Simulation summary

rock-salt SrO was studied in r2SCAN0, where its computed smallest direct gap equals 5.916 eV. In the lab, it shows a smallest direct gap of 5.79 eV (NaCl structure, 2 K, at X).

ordered Sn0.25Si0.75 (Imm2, no. 44) (+1.6% uniaxial strain parallel to [001]) was studied in mBEEF, where its energy relative to the unstrained cell equals 2.381 meV/atom and its uniaxial stress, positive in tension equals 2.146 GPa.

Within r2SCAN+SOC, ZrZn (Pm-3m, no. 221) is found to have an energy of formation of -0.33 eV per atom.

Ag2Ga2GeO6 (C2/m) was studied in MACE-MPA-0+D3(BJ) (machine-learned potential), where its elastic Debye temperature equals 353.1 K.